Calculated properties

crystal; space group; system; theory; remark; result
SrBeSbH; P3m1; -; PET-MAD-S 1.6 (machine-learned potential); -; volume 19.2 Å³ per atom
NbWSi2C4; P3m1; -; PBEsol; -; theoretical band gap 0.00 eV
CuAlSnSe4; I-4; under biaxial strain of -2% in the (001) plane; r²SCAN; -; theoretical smallest direct gap 0.921 eV
ordered AlAs0.5Sb0.5; R3m; -; PBEsol; -; "elastic constant C13 33.09 GPa; elastic constant C33 120.0 GPa; elastic constant C44 29.00 GPa; Poisson's ratio (Hill average) 0.271; Vickers hardness (empirical estimate) 4.968 GPa; longitudinal speed of sound in a polycrystal 5.119 km/s"
K5H4F; R-3m; sheared by +3.6% between the [0001] and [11-20] axes; SevenNet-0 (machine-learned potential); without LO-TO splitting; highest zone-center phonon 692 cm⁻¹
NbRh4Al5; P4/mmm; -; HSE06; -; "density of states within about 0.2 eV of the Fermi level 0.227 states/eV per atom; shear modulus (Hill average) 109.6 GPa; Young's modulus (Hill average) 278.1 GPa; elastic constant C11 363.3 GPa; elastic constant C12 114.0 GPa; elastic constant C13 140.9 GPa"
LaLuNb2O8; I-4; -; HSE06; doubtful: the cell and its end members may not have kept one structure; energy of mixing from LaNbO4 and LuNbO4 in the I41/a structure 22.10 meV/atom
MgPb2I6; C2/m; -3% [010] uniaxial strain; PET-MAD-S 1.6+D3(BJ) (machine-learned potential); without LO-TO splitting; highest zone-center phonon 215 cm⁻¹
ZnO; P63mc; +1% biaxial strain in the (11-20) plane, other dimensions held; PET-MAD-S 1.6 (machine-learned potential); without LO-TO splitting; highest zone-center phonon 547 cm⁻¹
delafossite CuCoO2; -; -; PBEsol; -; "shear modulus (Hill average) 70.74 GPa; Young's modulus (Hill average) 190.4 GPa; elastic constant C11 290.9 GPa; elastic constant C12 105.6 GPa; elastic constant C13 157.5 GPa"
Ni3InSn2; P6/mmm; under biaxial strain of +3% in the (0001) plane; r²SCAN; -; lowest optical phonon at the zone centre (negative if imaginary) 88.15 cm⁻¹
ordered Al0.5Ga0.5Sb0.25As0.75; Pmm2; +1.5% (001) biaxial strain, out-of-plane dimension fixed; HSE06; -; theoretical band gap 1.16 eV
VSe; P63/mmc; under biaxial strain of -1.6% in the (0001) plane; MACE-MPA-0 (machine-learned potential); not the ground state; lowest optical phonon at the zone centre (negative if imaginary) 160.0 cm⁻¹
ordered Sn0.25Si0.75; P3m1; -; GFN1-xTB (tight binding); -; volume 24.1 Å³ per atom
Cu4Si; I4/m; +1.5% [001] uniaxial strain; OFR2; -; "density of states within about 0.2 eV of the Fermi level 0.262 states/eV per atom; energy relative to the unstrained cell 0.959 meV/atom; uniaxial stress, positive in tension 1.730 GPa"
MnAg2AuS4; I-42m; -0.5% biaxial strain in the (001) plane; PBEsol; -; lowest optical phonon at the zone centre (negative if imaginary) -47.43 cm⁻¹